Computed values

crystal & case & theory & remark & result \\
\hline
protolytic elimination of C2H6 from Al(C2H5)2Cl + HCl to form Al(C2H5)Cl2 in the gas phase & - & ωB97M-V//ωB97X-D3(BJ) & - & reaction enthalpy at 298 K -165.0 kJ/mol; Gibbs energy of reaction at 100 °C and 1 bar -168.1 kJ/mol; Gibbs energy of reaction at 200 °C and 1 bar -169.2 kJ/mol; Gibbs energy of reaction at 300 °C and 1 bar -170.0 kJ/mol; Gibbs energy of reaction at 400 °C and 1 bar -170.8 kJ/mol \\
amorphous oxide with a metal composition of In:Ga:Zn = 1:4:1 & O atom (bonded to 2 Ga and 1 Zn at 1.83 to 1.99 Å) (the lower in coupling of 2 such), defect-free, quenched sample 7 & r2SCAN & such values missed their lab check; a learned potential made the glass & quadrupole coupling C_Q of ¹⁷O 5.22 MHz; field-gradient asymmetry η 0.59 \\
Ir(CH2CHCH2) adsorbed on Si-terminated IrSi(011) (b < a < c) precovered with 2.5 Cl nm⁻² & 1.57 nm² cell & optB88-vdW//rev-vdW-DF2 & the same calculation in rev-vdW-DF2 missed its lab check on clean surfaces & formation energy (against Ir(s), CH4(g) and H2(g)) 2.06 eV; change in adsorption energy from the clean surface (positive if weaker) -0.29 eV \\
luzonite AlGa3As4 & Ru at the Al position, an ordered alloy & r2SCAN with HSE06 band edges & less sure for a partly filled d or f shell; a charge may not be stable & transition level above valence band (-1/-2) 1.60 eV; transition level below conduction band (-1/-2) 0.08 eV \\
V_O+H near the SiO2/4H-SiC polar-face interfaces & 3.1 Å into the amorphous SiO2 from interface 1, the Si face, (0001), of 4H-SiC against SiO2 & HSE06 & one site in one model & net spin moment (charge state +1) 0.00 μB; length of the H atom's shortest bond, to Si (charge state +1) 1.460 Å; intrinsic atomic orbital (IAO) charge of the H atom (charge state +1) -0.18 e \\
freestanding Hf0.5Zr0.5O2 membrane with (111) faces and 5 cation layers, derived from the monoclinic P21/c polymorph & Hf and Zr in alternate planes, with 4 × (O replaced by 2 F) on each face per 49 Å² cell & r2SCAN+rVV10 & not checked against measurements; the k-mesh can miss a band edge & electron affinity (from the bulk band edge, mean of both faces) 5.58 eV \\
polar orthorhombic (Pca21) HfO2 with Gd on 6.25% of the cation sites and compensating vacancies on 1.56% of the O sites & (001) film at -1% biaxial strain, one quasi-random Hf30Gd2O63 cell, uniform polarization reversal with the polar and spacer layers swapping roles & r2SCAN+rVV10 & - & mean travel of the anions relative to the cations 0.555 Å; effective charge of an anion over its travel -1.98 e \\
InGaZnO4 with an amorphous structure & reaction In-O + HCl → In-Cl + H-O of one molecule with one In-O bond, at one 2.15 Å bond picked as typical, with the attacked In bonded to 5 O, and the leaving O to 1 Ga, 1 Zn and 2 In at angles of 105°, 106° and 120° to the bond & PBE0-D3(BJ) on r2SCAN+rVV10 geometries & a learned potential made the glass & calculated gap of the cell at Γ (before the molecule comes) 3.24 eV \\